Computed values

Ge(110) with one H bonded to every outermost Ge atom, etch step Br2(g) → Br (on a further H) + Br (on the site's own Ge and its neighbour Ge), with the surface's Ge-Ge (the named bond) and Ge-Ge and Ge-H parted, which frees HBr (the first reaction of Br2 near the Ge-Ge back bond of (*Ge)(*GeH)GeBr2; once the site has reacted with 1 HBr), surface unit cell of 1.36 nm²
functional: transition-state theory on rev-vdW-DF2//r²SCAN+rVV10
remark: r2SCAN+rVV10 missed its lab check on barriers; a lower path may exist; another bond may react more easily
log10 of the rate per empty site in s⁻¹ for gas-phase reactant at 1 Torr crossing the barrier at 25 °C: 3.7
log10 of the rate per empty site in s⁻¹ for gas-phase reactant at 1 Torr crossing the barrier at 250 °C: 3.1
log10 of the rate per empty site in s⁻¹ for gas-phase reactant at 1 Torr crossing the barrier at 600 °C: 2.9
log10 k (k in s⁻¹) at 25 °C, starting from the adsorbed state: 6.4
log10 k (k in s⁻¹) at 250 °C, starting from the adsorbed state: 9.1
log10 k (k in s⁻¹) at 600 °C, starting from the adsorbed state: 10.5

Cl/Si(100)-(2×1) with Cl-Si-Si-Cl dimers, etch step Cl2(g) → Cl (held as an anion, near the surface but with no covalent bond to it) + Cl (on the site's own Si and its neighbour Si), with the surface's Si-Si (the named bond) parted (the first reaction of Cl2 near the Si-Si dimer bond of (*Si)2(*SiCl)SiCl; biaxially strained by -2%), 1.14 nm² supercell
functional: transition-state theory on RPBE//r²SCAN+rVV10
remark: r2SCAN+rVV10 missed its lab check on barriers; another bond may react more easily
log10 reaction rate (s⁻¹ per free site, from gas, 1 Torr, 25 °C): -22.1
log10 reaction rate (s⁻¹ per free site, from gas, 1 Torr, 250 °C): -11.6
log10 reaction rate (s⁻¹ per free site, from gas, 1 Torr, 600 °C): -5.8

amorphous Al2O3 with 7.2 F per nm², etch step HCl(g) → Cl (on 1 Al) + H (on 1 O), with the surface's O-Al and O-Al parted (HCl splitting its H-Cl bond, starting over Al and O), 1.11 nm² cell
functional: transition-state theory on HSE06-D3(BJ)//r²SCAN+rVV10
remark: not checked against measurements; a lower path may exist; a surface atom is also pulled from its site; one patch of a glass that a learned potential made; the surface is metastable, as it has a lower form
log10 reaction rate (s⁻¹ per free site, from gas, 1 Torr, 250 °C): 4.8
log10 reaction rate (s⁻¹ per free site, from gas, 1 Torr, 600 °C): 4.0
log₁₀ of the surface reaction rate constant k (s⁻¹) from the adsorbed state at 25 °C: 6.1
log₁₀ of the surface reaction rate constant k (s⁻¹) from the adsorbed state at 250 °C: 9.1
log₁₀ of the surface reaction rate constant k (s⁻¹) from the adsorbed state at 600 °C: 10.7

β-Si<sub>3</sub>N<sub>4</sub>(0001) surface with 6.0 NH<sub>2</sub> and 6.0 NH groups per nm², etch step (*N)2(*NH)SiF + HF(g) → (*N)2SiF2···*NH2 (HF adding across the Si-N back bond (to *NH)), surface unit cell of 1.50 nm²
functional: transition-state theory on ωB97M-V//r²SCAN+rVV10
remark: r2SCAN+rVV10 missed its lab check on barriers
log10 of the rate per empty site in s⁻¹ for gas-phase reactant at 1 Torr crossing the barrier at 250 °C: -5.0
log10 of the rate per empty site in s⁻¹ for gas-phase reactant at 1 Torr crossing the barrier at 600 °C: -2.1
log10 k (k in s⁻¹) at 25 °C, starting from the adsorbed state: -11.3
log10 k (k in s⁻¹) at 250 °C, starting from the adsorbed state: -1.1
log10 k (k in s⁻¹) at 600 °C, starting from the adsorbed state: 4.4